Computed values

r²SCAN run on amorphous InGaZnO4 generated with a cooling rate of 3 K/ps, O atom (bonded to 1 In, 1 Ga and 1 Zn; 3.83 Å from the defect) at an O vacancy holding one H (charge -1; as H on metal; the missing O was bonded to 1 In, 1 Ga and 2 Zn; nearest metals Ga at 1.2 Å, Ga at 1.7 Å, Ga at 2.8 Å, Zn at 3.0 Å and In at 3.3 Å) (remark: such values missed their lab check; a learned potential made the glass; it may ionize in a larger cell; metals trap two of the electrons, and in HSE06 such forms are almost never as stable as charge +1) finished: ¹⁷O quadrupole coupling C_Q (eQV_zz/h) = 4.99 MHz, EFG tensor asymmetry = 0.52